Within r2SCAN, amorphous 65.3Ta2O5–34.7HfO2 (mol%) (remark: a learned potential made the glass) is found to have a static dielectric constant of 17.3.
amorphous 88.4SiO2–5.3Al2O3–6.3MgO (mol%) was studied in r²SCAN with HSE06's shift (remark: a learned potential made the glass), where its theoretical Tauc gap equals 7.16 eV and its refractive index at 633 nm equals 1.480.
Within r2SCAN, amorphous 73.3Al2O3–17.1La2O3–9.5ZrO2 (mol%) (remark: a learned potential made the glass) is found to have a static dielectric constant of 11.3.
Within r²SCAN with HSE06's shift, amorphous 37.9La2O3–41.4TiO2–13.8ZrO2–6.9SiO2 (mol%) (remark: a learned potential made the glass) is found to have a theoretical Tauc gap of 4.64 eV and a refractive index at 633 nm of 2.098.
Within r²SCAN+rVV10, amorphous Ge43Sb5Te44S8 (remark: a learned potential made the glass) is found to have a density of 5.323 g/cm³, a Young's modulus of 30.4 GPa, a mean coordination of 2.92, a mean bond length of 2.665 Å and a formation energy of 0.0206 eV/atom.
amorphous Ta75Mg25 oxide was studied in r²SCAN with HSE06's shift (remark: a learned potential made the glass), where its theoretical Tauc gap equals 4.70 eV and its refractive index at 633 nm equals 2.049.
Within r2SCAN, amorphous Fe70P11B10Si9 alloy (remark: a learned potential made the glass) is found to have a density of 6.870 g/cm³, a mean coordination of 11.9, a mean bond length of 2.503 Å and a formation energy of -0.0957 eV/atom.
Within r2SCAN, amorphous Co46Fe37B17 alloy (remark: a learned potential made the glass) is found to have a density of 7.942 g/cm³, a mean coordination of 12.3, a mean bond length of 2.460 Å and a formation energy of 0.0154 eV/atom.
Within r2SCAN, amorphous 37.2Al2O3–54SiO2–8.8P2O5 (mol%) (remark: a learned potential made the glass) is found to have a static dielectric constant of 5.83.
amorphous Ni67Ta23Co5W5 alloy was studied in r2SCAN (remark: a learned potential made the glass), where its density equals 12.39 g/cm³, its mean coordination equals 12.2, its mean bond length equals 2.595 Å and its formation energy equals -0.0913 eV/atom.
amorphous 43.7Ta2O5–24.4Al2O3–31.9PbO (mol%) was studied in r²SCAN with HSE06's shift (remark: a learned potential made the glass), where its theoretical Tauc gap equals 4.50 eV and its refractive index at 633 nm equals 2.023.
amorphous 62.6Al2O3–37.4ZrO2 (mol%) was studied in r2SCAN (remark: a learned potential made the glass), where its static dielectric constant equals 12.8.
amorphous 59.4SnO2–31.2SiO2–4.2Ga2O3–5.2ZnO (mol%) was studied in r²SCAN with HSE06's shift (remark: a learned potential made the glass), where its refractive index at 633 nm equals 1.850.
Within r²SCAN with HSE06's shift, amorphous Si87Mg13 oxynitride with 43% N (remark: a learned potential made the glass) is found to have a theoretical Tauc gap of 5.30 eV and a refractive index at 633 nm of 1.751.
Within r2SCAN, amorphous Zr55Si37La8 oxynitride with 21% N (remark: a learned potential made the glass) is found to have a static dielectric constant of 16.9.
amorphous 93TiO2–7Nb2O5 (mol%) was studied in r²SCAN+rVV10 (remark: a learned potential made the glass), where its density equals 4.079 g/cm³, its Young's modulus equals 122 GPa, its mean coordination of the cations equals 5.68, its mean bond length equals 1.949 Å and its formation energy equals -3.23 eV/atom.